tetragonal AgInTe2 in No. 115, neutral Te vacancy (V_Te), 32-atom supercell, elemental reference states by r²SCAN+D4 → formation energy 2.21 eV
cubic MgCuP in No. 216, neutral Cu on the Mg site (Cu_Mg), cell size N_atoms = 24 by DFT (r2SCAN) → mean outward shift of the defect site's first shell of neighbours -0.079 Å, largest shift of a host atom 0.085 Å